the ytterbium yttrium vanadium oxide YbYV2O8 [No. 119] was studied in r²SCAN, where its V–O nearest-neighbor distance equals 1.70 Å, its Yb–O nearest-neighbor distance equals 2.28 Å and its Y–O nearest-neighbor distance equals 2.29 Å.

GdTbO2Br2 [No. 99] was studied in r2SCAN+rVV10, where its Tb–O nearest-neighbor distance equals 2.24 Å, its Gd–O nearest-neighbor distance equals 2.26 Å, its Gd–Br nearest-neighbor distance equals 3.17 Å and its Tb–Br nearest-neighbor distance equals 3.17 Å.

Within r²SCAN, ordered In0.125Ga0.875 [No. 139] is found to have a shortest Ga–Ga bond length of 2.83 Å and an In–Ga nearest-neighbor distance of 2.83 Å.

Within r2SCAN+rVV10, Rb3Pu3VS8 [R-3m] is found to have a V–S nearest-neighbor distance of 2.53 Å, a Pu–S nearest-neighbor distance of 2.75 Å and a Rb–S nearest-neighbor distance of 3.27 Å.

intermetallic Ba4RhSn [No. 15] was studied in r²SCAN, where its Ba–Rh nearest-neighbor distance equals 3.20 Å and its Ba–Sn nearest-neighbor distance equals 3.57 Å.

intermetallic Ba3Au3Ga2 [No. 63] was studied in r²SCAN, where its Au–Ga nearest-neighbor distance equals 2.61 Å and its Ba–Au nearest-neighbor distance equals 3.31 Å.

intermetallic Fe6RhPt [No. 123] was studied in r²SCAN, where its shortest Fe–Fe bond length equals 2.54 Å, its Fe–Rh nearest-neighbor distance equals 2.54 Å and its Fe–Pt nearest-neighbor distance equals 2.57 Å.

Within r²SCAN, ordered Ba0.5Sr0.5Sn [No. 26] is found to have a shortest Sn–Sn bond length of 2.95 Å, a Ba–Sn nearest-neighbor distance of 3.51 Å and a Sr–Sn nearest-neighbor distance of 3.56 Å.

the osmium fluoride OsF6 [No. 62] was studied in r2SCAN+rVV10, where its Os–F nearest-neighbor distance equals 1.83 Å.

intermetallic YSc4Ir5 [No. 123] was studied in r²SCAN, where its Sc–Ir nearest-neighbor distance equals 2.76 Å and its Y–Ir nearest-neighbor distance equals 2.96 Å.

the copper aluminum chloride CuAl2Cl8 [No. 14] was studied in r2SCAN+U+rVV10, where its Al–Cl nearest-neighbor distance equals 2.09 Å and its Cu–Cl nearest-neighbor distance equals 2.31 Å.

Within r²SCAN, Ra2LuAsO6 [No. 225] is found to have an As–O nearest-neighbor distance of 1.89 Å, a Lu–O nearest-neighbor distance of 2.24 Å and a Ra–O nearest-neighbor distance of 2.92 Å.

Within r2SCAN+rVV10, K8As2Se [No. 71] is found to have a K–Se nearest-neighbor distance of 3.28 Å, a shortest K–K bond length of 3.32 Å and a K–As nearest-neighbor distance of 3.38 Å.

Within r²SCAN, intermetallic BaCa2LaAu4 [No. 166] is found to have a La–Au nearest-neighbor distance of 3.05 Å, a Ca–Au nearest-neighbor distance of 3.10 Å and a Ba–Au nearest-neighbor distance of 3.42 Å.

HfTiNiRh [F-43m] was studied in r²SCAN, where its Hf–Ni nearest-neighbor distance equals 2.72 Å, its Hf–Rh nearest-neighbor distance equals 2.72 Å and its Ti–Ni nearest-neighbor distance equals 2.72 Å.

K3I2Br [No. 164] was studied in r2SCAN+rVV10, where its K–Br nearest-neighbor distance equals 3.32 Å and its K–I nearest-neighbor distance equals 3.48 Å.

Within r2SCAN+rVV10, C30H22N2O2S4 [P-1] is found to have a C–H nearest-neighbor distance of 1.08 Å, a C–O nearest-neighbor distance of 1.21 Å, a shortest C–C bond length of 1.37 Å, a C–N nearest-neighbor distance of 1.37 Å and a C–S nearest-neighbor distance of 1.65 Å.

Within r²SCAN, intermetallic PdCu2 [No. 139] is found to have a shortest Cu–Cu bond length of 2.45 Å and a Pd–Cu nearest-neighbor distance of 2.59 Å.

Within r²SCAN, YZr3Co8 [R3m] is found to have a shortest Co–Co bond length of 2.45 Å, a Zr–Co nearest-neighbor distance of 2.85 Å and an Y–Co nearest-neighbor distance of 2.90 Å.

Within r²SCAN, intermetallic Sc2CoAgSn2 [No. 156] is found to have a Co–Sn nearest-neighbor distance of 2.64 Å, an Ag–Sn nearest-neighbor distance of 2.71 Å, a Sc–Co nearest-neighbor distance of 2.87 Å and a Sc–Ag nearest-neighbor distance of 2.89 Å.

Within r²SCAN, intermetallic Ca2Mg5Au3 [No. 36] is found to have a Mg–Au nearest-neighbor distance of 2.72 Å and a Ca–Au nearest-neighbor distance of 2.98 Å.

the barium copper silicide Ba3Cu2Si4 [No. 12] was studied in r²SCAN, where its Cu–Si nearest-neighbor distance equals 2.38 Å, its shortest Si–Si bond length equals 2.39 Å and its Ba–Si nearest-neighbor distance equals 3.44 Å.

Within r2SCAN+rVV10, the cesium ytterbium tin selenide Cs4YbSn3Se9 [No. 146] is found to have a Sn–Se nearest-neighbor distance of 2.50 Å, an Yb–Se nearest-neighbor distance of 2.92 Å and a Cs–Se nearest-neighbor distance of 3.66 Å.

the barium magnesium titanium fluoride BaMgTiF7 [No. 14] was studied in r2SCAN+U, where its Ti–F nearest-neighbor distance equals 1.89 Å, its Mg–F nearest-neighbor distance equals 1.90 Å and its Ba–F nearest-neighbor distance equals 2.61 Å.

Within r²SCAN, the zirconium niobium carbide Zr5NbC5 [No. 12] is found to have a Zr–C nearest-neighbor distance of 2.25 Å and a Nb–C nearest-neighbor distance of 2.30 Å.

the cerium cadmium phosphide CeCd3P3 [No. 194] was studied in r²SCAN, where its Cd–P nearest-neighbor distance equals 2.48 Å and its Ce–P nearest-neighbor distance equals 2.98 Å.

Within r2SCAN+U, the barium neptunium oxide Ba3Np2O7 [No. 139] is found to have a Np–O nearest-neighbor distance of 2.22 Å and a Ba–O nearest-neighbor distance of 2.51 Å.

the cesium ruthenium osmium oxide CsRuOsO6 [No. 74] was studied in r²SCAN, where its Os–O nearest-neighbor distance equals 1.87 Å, its Ru–O nearest-neighbor distance equals 1.89 Å and its Cs–O nearest-neighbor distance equals 3.14 Å.

the calcium copper germanide CaCu2Ge2 [No. 139] was studied in r²SCAN, where its Cu–Ge nearest-neighbor distance equals 2.43 Å and its Ca–Ge nearest-neighbor distance equals 3.16 Å.

C6H11I3N2 [No. 2] was studied in r2SCAN+rVV10, where its C–H nearest-neighbor distance equals 1.08 Å, its C–N nearest-neighbor distance equals 1.33 Å, its H–I nearest-neighbor distance equals 2.92 Å and its shortest I–I bond length equals 2.94 Å.

Within r²SCAN, the potassium copper gallium fluoride KCuGaF6 [No. 14] is found to have a Ga–F nearest-neighbor distance of 1.85 Å, a Cu–F nearest-neighbor distance of 1.88 Å and a K–F nearest-neighbor distance of 2.80 Å.

Li2FeP2O7 [C2/c] was studied in r2SCAN+U, where its P–O nearest-neighbor distance equals 1.49 Å, its Li–O nearest-neighbor distance equals 1.89 Å and its Fe–O nearest-neighbor distance equals 2.00 Å.